DFT results

polar orthorhombic (Pca21) ZrO2 with La on 6.25% of the cation sites, Al on 6.25% of the cation sites and compensating vacancies on 3.12% of the O sites, stress-free, one quasi-random Zr28La2Al2O62 cell, single domain, axis 1 the long one and 3 along the polarization as counted from fluorite by r2SCAN (remark: not checked against measurements; the polar phase is strongly distorted) => elastic stiffness constant C44 58 GPa, elastic stiffness constant C55 46 GPa, elastic stiffness constant C66 76 GPa
polar o-ZrO2 with 3.12% of the cations replaced by Sr and 1.56% of the O sites left vacant as compensation, single-domain (001) epitaxial film at 0% in-plane biaxial strain, single Zr31SrO63 SQS, 1 ∥ long axis, 3 ∥ polarization defined relative to the fluorite phase by r2SCAN (remark: not checked against measurements) => elastic stiffness constant C44 82 GPa, elastic stiffness constant C55 76 GPa, elastic stiffness constant C66 108 GPa
polar orthorhombic (Pca21) ZrO2 with Ti on 6.25% of the cation sites, (111) film at -2% biaxial strain, one quasi-random Zr30Ti2O64 cell, single domain, axis 1 the long one and 3 along the polarization as counted from fluorite by PBEsol (remark: not checked against measurements) => elastic stiffness constant C44 82 GPa, elastic stiffness constant C55 91 GPa, elastic stiffness constant C66 128 GPa
polar orthorhombic (Pca21) ZrO2 with Gd on 6.25% of the cation sites and Ta on 6.25% of the cation sites, cell and ions relaxed to zero stress, single Zr28Gd2Ta2O64 SQS cell, single-domain state, 1 along the long axis, 3 along P measured from the fluorite phase by r2SCAN (remark: not checked against measurements) => elastic stiffness constant C44 83 GPa, elastic stiffness constant C55 79 GPa, elastic stiffness constant C66 116 GPa
polar o-HfO2 with 9.38% of the cations replaced by Cd and 4.69% of the O sites left vacant as compensation, cell and ions relaxed to zero stress, single Hf29Cd3O61 SQS cell, single-domain state, 1 along the long axis, 3 along P measured from the fluorite phase by HSE06 (remark: not checked against measurements) => elastic stiffness constant C44 78 GPa, elastic stiffness constant C55 62 GPa, elastic stiffness constant C66 96 GPa
Pca2₁ ZrO2, (001)-oriented film, ε = +2% (biaxial), monodomain, x1 along the long cell axis, x3 along P referenced to fluorite by PBEsol (remark: not checked against measurements) => elastic stiffness constant C44 78 GPa, elastic stiffness constant C55 67 GPa, elastic stiffness constant C66 98 GPa
polar orthorhombic (Pca21) Hf0.5Zr0.5O2 with Sn on 6.25% of the cation sites and uncompensated vacancies on 1.56% of the O sites, stress-free, one quasi-random Hf15Zr15Sn2O63 cell, single domain, axis 1 the long one and 3 along the polarization as counted from fluorite by LDA (remark: not checked against measurements) => elastic stiffness constant C44 86 GPa, elastic stiffness constant C55 89 GPa, elastic stiffness constant C66 124 GPa
polar orthorhombic (Pca21) HfO2 with uncompensated vacancies on 3.12% of the O sites, (001) film at +2% biaxial strain, Hf32O62 cell, single domain, axis 1 the long one and 3 along the polarization as counted from fluorite by LDA (remark: not checked against measurements) => elastic stiffness constant C44 92 GPa, elastic stiffness constant C55 90 GPa, elastic stiffness constant C66 125 GPa
polar orthorhombic (Pca21) HfO2 with Sc on 3.12% of the cation sites and H on 1.56% of the anion sites, cell and ions relaxed to zero stress, single Hf31ScO63H SQS cell, single-domain state, 1 along the long axis, 3 along P measured from the fluorite phase by PBEsol (remark: not checked against measurements) => elastic stiffness constant C44 89 GPa, elastic stiffness constant C55 91 GPa, elastic stiffness constant C66 130 GPa
polar orthorhombic (Pca21) ZrO2 with Ta on 6.25% of the cation sites and N on 3.12% of the anion sites, cell and ions relaxed to zero stress, single Zr30Ta2O62N2 SQS cell, single-domain state, 1 along the long axis, 3 along P measured from the fluorite phase by r2SCAN+rVV10 (remark: not checked against measurements) => elastic stiffness constant C44 88 GPa, elastic stiffness constant C55 89 GPa, elastic stiffness constant C66 125 GPa
polar o-ZrO2 with 6.25% of the cations replaced by Al and 1.56% of the O sites left vacant as compensation, cell and ions relaxed to zero stress, single Zr30Al2O63 SQS cell, single-domain state, 1 along the long axis, 3 along P measured from the fluorite phase by HSE06 (remark: not checked against measurements) => elastic stiffness constant C44 71 GPa, elastic stiffness constant C55 48 GPa, elastic stiffness constant C66 88 GPa
polar o-HfO2 with 12.5% of the cations replaced by La and 3.12% of the O sites left vacant as compensation, cell and ions relaxed to zero stress, single Hf28La4O62 SQS cell, single-domain state, 1 along the long axis, 3 along P measured from the fluorite phase by r2SCAN+rVV10 (remark: not checked against measurements) => elastic stiffness constant C44 75 GPa, elastic stiffness constant C55 64 GPa, elastic stiffness constant C66 87 GPa
polar orthorhombic (Pca21) Hf0.5Zr0.5O2 with Ce on 12.5% of the cation sites, (111) film at 0% biaxial strain, one quasi-random Hf14Zr14Ce4O64 cell, single domain, axis 1 the long one and 3 along the polarization as counted from fluorite by PBEsol (remark: not checked against measurements) => elastic stiffness constant C44 79 GPa, elastic stiffness constant C55 76 GPa, elastic stiffness constant C66 110 GPa
polar orthorhombic (space group No. 29) ZrO2 co-substituted with Y (6.25% of cation sites) and Ge (3.12% of cation sites) plus compensating O-site vacancies (1.56% of O sites), cell and ions relaxed to zero stress, single Zr29Y2GeO63 SQS cell, single-domain state, 1 along the long axis, 3 along P measured from the fluorite phase by LDA (remark: not checked against measurements) => elastic stiffness constant C44 67 GPa, elastic stiffness constant C55 65 GPa, elastic stiffness constant C66 108 GPa
polar o-HfO2 with 9.38% of the cations replaced by Mn and 4.69% of the O sites left vacant as compensation, cell and ions relaxed to zero stress, single Hf29Mn3O61 SQS cell, single-domain state, 1 along the long axis, 3 along P measured from the fluorite phase by PBEsol (remark: not checked against measurements; the polar phase is strongly distorted) => elastic stiffness constant C44 63 GPa, elastic stiffness constant C55 40 GPa, elastic stiffness constant C66 61 GPa
polar orthorhombic (Pca21) ZrO2 with La on 3.12% of the cation sites and F on 1.56% of the anion sites, cell and ions relaxed to zero stress, single Zr31LaO63F SQS cell, single-domain state, 1 along the long axis, 3 along P measured from the fluorite phase by LDA (remark: not checked against measurements) => elastic stiffness constant C44 85 GPa, elastic stiffness constant C55 89 GPa, elastic stiffness constant C66 123 GPa